Computed values

According to r2SCAN+D3(BJ), Si substituting for Sn (site 2 of 4) in trigonal Ge1 S4 Se6 Sn4 (P3m1) (1-in-12 replacement) has a substitution energy E_sub of 0.13 eV.
According to vdW-DF-cx, In substituting for Hg in spinel mercury chromite (1-in-4 replacement) (remark: doubtful: it includes the strain energy of another functional's geometry) has a substitution energy E_sub of -0.78 eV.
At the r2SCAN level, Nb substituting for Hf in tetragonal C2 Hf1 N3 Ti4 (I4mm) (1-in-5 replacement) (remark: doubtful) shows a substitution energy E_sub of 1.32 eV.
According to PET-OMat-S (machine-learned potential), Nb substituting for Ta (next to 12 Co and 4 Ta) in tetragonal Co8 Ta3 Ti1 (P-4m2) (1-in-6 replacement) has a substitution energy E_sub of 0.21 eV.
At the HSE06 level, Bi substituting for Sn in cubic Au1 Sn1 Zr6 (Pm-3) (1-in-4 replacement) shows a substitution energy E_sub of 0.48 eV.
According to MS-PBEl, As substituting for Si in rutile-type silicon(IV) oxide (1-in-8 replacement) (remark: doubtful: it includes the strain energy of another functional's geometry) has a substitution energy E_sub of 6.77 eV.
At the AM05 level, Te substituting for S (site 2 of 2) in CdHgS2 (Pmc21) (1 in 16) (remark: doubtful: it includes the strain energy of another functional's geometry) shows a substitution energy E_sub of 0.56 eV.
According to PET-OMat-S (machine-learned potential), Mg substituting for Ti in tetragonal Al8 Pd1 Ti2 (P4/mmm) (1-in-8 replacement) has a substitution energy E_sub of 1.33 eV.
According to HSE06, Cu substituting for Pt in orthorhombic Mg5 Pt1 Y1 (Cmcm) (1-in-6 replacement) has a substitution energy E_sub of 2.39 eV.
At the BEEF-vdW level, Ti substituting for Pd (site 2 of 2) in TiAl3-type Pd3In (I4/mmm) (1 in 24) (remark: doubtful: it includes the strain energy of another functional's geometry) shows a substitution energy E_sub of -0.37 eV.
At the r2SCAN+SOC level, Si substituting for P (site 1 of 2) in rhombohedral P4 Sb1 Y5 (R-3m) (1-in-12 replacement) (remark: doubtful: it includes the strain energy of another functional's geometry) shows a substitution energy E_sub of 2.73 eV.
At the PBEsol level, Hf substituting for Zr in cubic Ag1 Au1 Mg1 Zr1 (F-43m) (1-in-8 replacement) shows a substitution energy E_sub of 0.21 eV.
According to HSE06, Ni substituting for Fe (3-fold site) in tetragonal B2 Fe5 Si1 (I4/mcm) (1-in-20 replacement) (remark: doubtful: it includes the strain energy of another functional's geometry) has a substitution energy E_sub of 0.07 eV.
According to HSE06, Te substituting for As (site 3 of 3) in monoclinic As5 Ga5 In1 P1 (P2) (1-in-10 replacement) (remark: doubtful) has a substitution energy E_sub of 1.24 eV.
At the r2SCAN+D3(BJ) level, Br substituting for Se (next to 2 Hf and 1 Ti) in Hf3TiS5Se3 (Cm) (1 in 9) shows a substitution energy E_sub of -0.57 eV.
At the PBEsol level, C substituting for N in monoclinic Ag1 Br1 H3 N1 (P2_1/m) (1-in-12 replacement) shows a substitution energy E_sub of 2.96 eV.
According to PBEsol, Mg substituting for In in La4InGa2 (R-3m) (1 in 4) has a substitution energy E_sub of 0.59 eV.
According to OFR2, Ti substituting for Nb in 1T-niobium(IV) telluride (P-3m1) (1-in-9 replacement) (remark: doubtful: it includes the strain energy of another functional's geometry) has a substitution energy E_sub of -0.92 eV.
According to r2SCAN+D3(BJ), As substituting for Se (site 3 of 5) in trigonal Hf1 S1 Se5 Zr2 (P3m1) (1-in-20 replacement) (remark: doubtful) has a substitution energy E_sub of 2.29 eV.
At the r2SCAN+rVV10 level, Ta substituting for Mo in V6WMo (Amm2) (1 in 4) (remark: doubtful: it includes the strain energy of another functional's geometry) shows a substitution energy E_sub of 0.47 eV.
According to PET-OMAD-S (machine-learned potential), Sn substituting for Sb in orthorhombic Bi1 Sb1 Te1 (Pnma) (1-in-8 replacement) has a substitution energy E_sub of 0.15 eV.
At the r2SCAN level, Al substituting for Ni in tetragonal Ag1 Cu2 Ni1 (P4/mmm) (1-in-8 replacement) shows a substitution energy E_sub of -1.35 eV.
According to HSE06, Se substituting for P in wurtzite-derived Mg2PN3 (1-in-6 replacement) has a substitution energy E_sub of 7.11 eV.
At the r2SCAN level, Li substituting for Ag in Sr2AgGa3Al4 (P-4m2) (1 in 4) shows a substitution energy E_sub of 0.15 eV.